Computed values

| formula | space group | functional | ΔHf [eV/atom] |
|---|---|---|---|
| CaIrB | Cmce | PBE | -0.5 |
| NiPtTe₂ | R3m | r²SCAN+rVV10 | -0.2 |
| Li₂CdOCl₂ | Cmc2₁ | r2SCAN | -1.8 |
| GeBrCl | Pnma | r²SCAN+rVV10 | -0.7 |
| Nb₂TeSeCl₂ | P3m1 | r²SCAN+D4 | -1.2 |
| Y2MgZn2 | P4/mbm | r2SCAN | -0.3 |
| SrPtSi₃ | I4mm | r2SCAN | -0.7 |
| KBePO4 | Pna21 | r²SCAN+rVV10 | -2.7 |